Computed values

| Formula | Space group | Theory | Density of electronic states at εF [per eV per atom] |
|---|---|---|---|
| Y₂MnPdC | P4/mmm | r²SCAN | 0.50 |
| Ni₄Zn₃Al | P4/mmm | r²SCAN | 0.38 |
| Ru₂CrGe | P4/mmm | r²SCAN | 0.28 |
| Zr₅Co₂Bi₂ | Cmce | r²SCAN | 0.72 |